Calculated properties

compound; case; theory; remark; result
amorphous In-Ga-Zn oxide (In:Ga:Zn = 3:1:1); "In atom (bonded to 6 O; 3.76 Å from the defect) (the higher in coupling of 2 such) at an O vacancy holding two H (charge 0; as two H on metals; the missing O was bonded to 4 In; nearest metals In at 2.1 Å, In at 2.2 Å, In at 2.4 Å, In at 2.6 Å and In at 3.8 Å)"; LAK on r2SCAN geometries; "such values missed their lab check, which had only other elements; a learned potential made the glass; the structure isn't a minimum in HSE06"; C_Q(¹¹⁵In) 221 MHz
amorphous phase of In-Ga-Zn-O with 2:1:3 cation stoichiometry; "In atom (with a share of the trapped electrons; neighbours O at 2.10, 2.16, 2.18 and 2.20 Å; nearest metal Zn at 3.10 Å; 1.94 Å from the defect) at an O vacancy (charge 0; the missing O was bonded to 3 In and 1 Zn; nearest metals Zn at 1.9 Å, In at 1.9 Å, In at 2.1 Å, In at 2.3 Å and Ga at 3.3 Å)"; HSE06 on r2SCAN geometries; "such values missed their lab check, which had only other elements; a learned potential made the glass"; "C_Q(¹¹⁵In) -143 MHz; asymmetry η_Q of the quadrupole coupling tensor 0.74"
amorphous In-Ga oxide (In:Ga = 2:1); In atom (bonded to 6 O at 2.06 to 2.30 Å) (the higher in coupling of 2 such), defect-free, quenched sample 7; r²SCAN; "such values missed their lab check, which had only other elements; a learned potential made the glass"; "C_Q(¹¹⁵In) -182 MHz; asymmetry η_Q of the quadrupole coupling tensor 0.41"
amorphous phase of In-Ga-Zn-O with 2:1:1 cation stoichiometry; In atom (bonded to 6 O at 2.10 to 2.36 Å), defect-free, melt-quenched sample 8; HSE06 on r2SCAN geometries; "such values missed their lab check, which had only other elements; a learned potential made the glass"; C_Q(¹¹⁵In) 139 MHz
indium zinc oxide (amorphous, 2 In per 1 Zn); "In atom (bonded to 6 O; 3.86 Å from the defect) at interstitial H (charge -1; as a hydroxyl; nearest metals In at 2.4 Å, In at 2.5 Å, In at 2.6 Å, Zn at 2.6 Å and In at 2.9 Å)"; r²SCAN; "such values missed their lab check, which had only other elements; a learned potential made the glass; the structure isn't a minimum in HSE06; it may ionize in a larger cell; metals trap two of the electrons, and in HSE06 such forms are almost never as stable as charge +1; includes a lasting rearrangement of the glass"; "C_Q(¹¹⁵In) -274 MHz; asymmetry η_Q of the quadrupole coupling tensor 0.38"
indium zinc oxide (amorphous, 5 In per 1 Zn); "In atom (bonded to 5 O; 3.96 Å from the defect) at an O vacancy (charge 0; the missing O was bonded to 3 In and 1 Zn; nearest metals In at 2.1 Å, Zn at 2.1 Å, In at 2.1 Å, In at 2.4 Å and In at 3.8 Å)"; HSE06 on r2SCAN geometries; "such values missed their lab check, which had only other elements; a learned potential made the glass; it may ionize in a larger cell"; C_Q(¹¹⁵In) -217 MHz
amorphous In2O3; "In atom (bonded to 4 O; 3.18 Å from the defect) at interstitial H (charge +1; as a hydroxyl; nearest metals In at 2.7 Å, In at 2.7 Å, In at 2.7 Å, In at 3.2 Å and In at 3.8 Å)"; r²SCAN; "such values missed their lab check, which had only other elements; a learned potential made the glass; the structure isn't a minimum in HSE06"; "C_Q(¹¹⁵In) -135 MHz; asymmetry η_Q of the quadrupole coupling tensor 0.68"
indium gallium oxide (amorphous, 3 In per 1 Ga); In atom (bonded to 5 O at 2.08 to 2.28 Å), defect-free, melt-quenched sample 5; r²SCAN; "such values missed their lab check, which had only other elements; a learned potential made the glass"; "C_Q(¹¹⁵In) 141 MHz; asymmetry η_Q of the quadrupole coupling tensor 0.22"
amorphous phase of In-Ga-Zn-O with 4:1:1 cation stoichiometry; In atom (bonded to 5 O at 2.06 to 2.30 Å), defect-free, melt-quenched sample 6; HSE06 on r2SCAN geometries; "such values missed their lab check, which had only other elements; a learned potential made the glass"; C_Q(¹¹⁵In) -309 MHz
amorphous In-Ga-Zn oxide (In:Ga:Zn = 3:2:1); "In atom (bonded to 5 O; 3.83 Å from the defect) at interstitial H (charge -1; as H on metal; nearest metals Ga at 1.5 Å, In at 2.3 Å, Ga at 3.4 Å, Ga at 3.7 Å and Zn at 3.8 Å)"; LAK on r2SCAN geometries; "such values missed their lab check, which had only other elements; a learned potential made the glass; usually not the lowest form at this charge; includes a lasting rearrangement of the glass"; C_Q(¹¹⁵In) -206 MHz
amorphous phase of In-Ga-Zn-O with 1:4:1 cation stoichiometry; "In atom (bonded to 6 O; 3.67 Å from the defect) at interstitial H (charge -1; as a hydroxyl; nearest metals Ga at 2.5 Å, Ga at 2.6 Å, In at 2.8 Å, Ga at 2.8 Å and Ga at 3.6 Å)"; HSE06 on r2SCAN geometries; "such values missed their lab check, which had only other elements; a learned potential made the glass; metals trap two of the electrons, and in HSE06 such forms are almost never as stable as charge +1"; C_Q(¹¹⁵In) -154 MHz
indium zinc oxide (amorphous, 1 In per 1 Zn); "In atom (bonded to 4 O; 3.77 Å from the defect) at an O vacancy holding one H (charge -1; as H on metal; the missing O was bonded to 3 In; nearest metals In at 2.1 Å, In at 2.2 Å, In at 2.3 Å, Zn at 3.1 Å and Zn at 3.2 Å)"; HSE06 on r2SCAN geometries; "such values missed their lab check, which had only other elements; a learned potential made the glass; it may ionize in a larger cell; metals trap two of the electrons, and in HSE06 such forms are almost never as stable as charge +1"; C_Q(¹¹⁵In) -338 MHz
amorphous phase of In-Ga-Zn-O with 1:2:1 cation stoichiometry; "In atom (bonded to 6 O; 2.63 Å from the defect) at an O vacancy with one H 3.5 Å away (charge -1; as H on metal; the missing O was bonded to 1 In and 2 Ga; the metals nearest to the vacant site are In at 1.5 Å, Ga at 1.7 Å, In at 2.6 Å, Ga at 2.9 Å and Ga at 3.2 Å)"; LAK on r2SCAN geometries; "such values missed their lab check, which had only other elements; a learned potential made the glass; metals trap two of the electrons, and in HSE06 such forms are almost never as stable as charge +1; the sign means little, as η is near 1"; C_Q(¹¹⁵In) 240 MHz
indium gallium oxide (amorphous, 1 In per 1 Ga); "In atom (bonded to 5 O; to 6 O without the defect; 2.62 Å from the defect) at an O vacancy holding one H (charge -1; as H on metal; the missing O was bonded to 3 In and 1 Ga; nearest metals Ga at 1.9 Å, In at 2.4 Å, In at 2.6 Å, In at 2.7 Å and In at 3.1 Å)"; r²SCAN; "such values missed their lab check, which had only other elements; a learned potential made the glass; it may ionize in a larger cell; metals trap two of the electrons, and in HSE06 such forms are almost never as stable as charge +1; includes a lasting rearrangement of the glass"; "C_Q(¹¹⁵In) 219 MHz; asymmetry η_Q of the quadrupole coupling tensor 0.66"
amorphous In-Ga-Zn oxide (In:Ga:Zn = 2:3:1); "In atom (bonded to 5 O; 3.74 Å from the defect) at an O vacancy (charge +2; the missing O was bonded to 2 In, 1 Ga and 1 Zn; nearest metals In at 2.3 Å, In at 2.6 Å, Zn at 2.7 Å, Ga at 2.7 Å and In at 3.4 Å)"; HSE06 on r2SCAN geometries; "such values missed their lab check, which had only other elements; a learned potential made the glass"; C_Q(¹¹⁵In) 224 MHz